Calculated properties

We ran LDA (VWN) on Hf2SiN [P63/mmc] and found that its density of states N(E) averaged over approximately E_F ± 0.2 eV is 0.347 states/eV per atom.

When K2AuBr2Cl2 [Cmmm] (biaxially strained by -1% in the (001) plane) is calculated with r²SCAN, the density of states N(E) averaged over approximately E_F ± 0.2 eV is 0.443 states/eV per atom, the ΔE vs. the undeformed cell is 0.591 meV atom⁻¹ and the average in-plane stress (σ_xx + σ_yy)/2 (tensile > 0) is -0.357 GPa.

We ran r²SCAN on PtPd5 [Cmmm] and found that its density of states N(E) averaged over approximately E_F ± 0.2 eV is 1.933 states/eV per atom, its isotropic shear modulus μ (Hill approximation) is 45.28 GPa, its Young's modulus (Voigt–Reuss–Hill average) is 126.3 GPa, its Poisson's ratio (Voigt–Reuss–Hill average) is 0.394, its longitudinal sound speed in the polycrystalline material is 4.391 km/s and its polycrystalline shear wave velocity is 1.835 km/s.

When Li3Tl [Fm-3m] (at a pressure of 1.5 GPa) is calculated with SOGGA, the density of states N(E) averaged over approximately E_F ± 0.2 eV is 0.365 states/eV per atom and the avg. Fermi velocity v_F is 8.896 10⁵ m/s.

When MgZrNi2 [Fm-3m] ([001], [110] shear strain component = +0.75%) is calculated with r²SCAN, the density of states N(E) averaged over approximately E_F ± 0.2 eV is 0.688 states/eV per atom, the avg. Fermi velocity v_F is 4.838 10⁵ m/s, the ΔE vs. the undeformed cell is 0.182 meV atom⁻¹ and the shear stress σ_s is 0.504 GPa.

We ran TM on Ca2Au [I4/mmm] (remark: doubtful) and found that its density of states N(E) averaged over approximately E_F ± 0.2 eV is 0.764 states/eV per atom and its avg. Fermi velocity v_F is 4.916 10⁵ m/s.

When Ta3WMo2 [P4/mmm] is calculated with r²SCAN, the density of states N(E) averaged over approximately E_F ± 0.2 eV is 0.716 states/eV per atom, the direction-averaged Drude plasma frequency is 7.683 eV, the ω_p (basal plane) is 7.933 eV, the c-axis Drude plasma frequency is 7.156 eV, the bulk resistivity × MFP, directional mean is 7.093 10⁻¹⁶ Ω m² and the ρ_0λ within the basal plane is 6.686 10⁻¹⁶ Ω m².

We ran HSE06 on MnRh2Al3 [P4/mmm] (+1.5% (001) biaxial strain, out-of-plane dimension fixed) and found that its density of states N(E) averaged over approximately E_F ± 0.2 eV is 0.239 states/eV per atom, its spin polarization near E_F is -28.57 %, its largest local magnetic moment (spin contribution) is 3.789 μ_B, its ΔE vs. the undeformed cell is 6.575 meV atom⁻¹ and its average in-plane stress (σ_xx + σ_yy)/2 (tensile > 0) is 4.793 GPa.